Simulation summary

Formula & Symmetry & System & experimental value & Theory & Remark & Result \\
\hline
L10 FeNi & - & -1.2% uniaxial strain along [001] & unstrained Fe0.5Ni0.5 (alloy, Fm-3m): ordered moment 2.54 μB (single crystal, for Fe, 300 K, disordered, neutron scattering) & WC & - & electronic density of states near the Fermi level (within about 0.2 eV) 0.641 states/eV per atom; Fermi velocity averaged over the Fermi surface 4.430 10⁵ m/s; electron spin polarization in an energy window around E$_F$ -30.17 %; maximum site-projected spin moment 2.562 Bohr magnetons \\
C2 Pt1 U2 & I4/mmm & - & - & DFT-HSE06 & - & electronic density of states near the Fermi level (within about 0.2 eV) 0.412 states/eV per atom; electron spin polarization in an energy window around E$_F$ 59.84 %; maximum site-projected spin moment 1.569 Bohr magnetons \\
Au1 Cu8 & I4/mmm & - & - & r2SCAN+SOC & - & electronic density of states near the Fermi level (within about 0.2 eV) 0.282 states/eV per atom \\
Au1 Ca1 Sb1 & P6$_3$mc & - & - & r2SCAN-L & doubtful: the average over energy may be far from the value at the Fermi level itself, and can even change the other way & electronic density of states near the Fermi level (within about 0.2 eV) 0.034 states/eV per atom \\
Ca2CuO3 & Immm & at 15 GPa & - & DFT-r2SCAN & - & electronic density of states near the Fermi level (within about 0.2 eV) 0.108 states/eV per atom \\
Fe1 H6 Li1 Na2 & P$\bar{3}$m1 & - & - & PBEsol+SOC & - & electronic density of states near the Fermi level (within about 0.2 eV) 0.590 states/eV per atom; maximum site-projected spin moment 1.082 Bohr magnetons; magnitude of the largest atomic orbital magnetic moment 0.258 Bohr magnetons \\
Al3 Co3 Nb1 Ta1 & P4mm & - & - & MS-B86bl & - & electronic density of states near the Fermi level (within about 0.2 eV) 0.899 states/eV per atom \\
Hf1 La2 Pt4 Sc2 Zr1 & C222 & +4.5% shear strain between [100] and [001] & - & DFT (LDA) & - & electronic density of states near the Fermi level (within about 0.2 eV) 0.871 states/eV per atom \\
FeIr2Co & Pmmn & - & - & DFT-r2SCAN & - & electronic density of states near the Fermi level (within about 0.2 eV) 0.987 states/eV per atom; electron spin polarization in an energy window around E$_F$ 22.46 %; maximum site-projected spin moment 2.891 Bohr magnetons \\
Mo5 Ta3 & P4/mmm & - & - & SG4 & - & electronic density of states near the Fermi level (within about 0.2 eV) 0.488 states/eV per atom \\
Al2 Ga1 Ir2 Pd1 Zr3 & Amm2 & - & - & DFT (LDA) & - & electronic density of states near the Fermi level (within about 0.2 eV) 0.440 states/eV per atom \\
Ir1 Ni1 Si4 & R$\bar{3}$m & +0.8% uniaxial strain along [0001] & - & LAK & - & electronic density of states near the Fermi level (within about 0.2 eV) 0.180 states/eV per atom \\
Ag1 Au2 Cu1 Sn2 & Immm & -1% uniaxial strain along [100] & - & DFT-PBEsol & - & electronic density of states near the Fermi level (within about 0.2 eV) 0.334 states/eV per atom; strain energy per atom 0.307 meV per atom; axial stress under uniaxial loading (tensile positive) -0.368 GPa \\
Ge2 Pd5 Sr1 & Immm & - & - & rSCAN & - & electronic density of states near the Fermi level (within about 0.2 eV) 0.406 states/eV per atom \\
Hf2PtS4Te2 & P3m1 & - & - & vdW-DF-C09 & - & electronic density of states near the Fermi level (within about 0.2 eV) 0.181 states/eV per atom \\
Cu5 Hg1 & P$\bar{6}$2m & - & - & WC & - & electronic density of states near the Fermi level (within about 0.2 eV) 0.287 states/eV per atom \\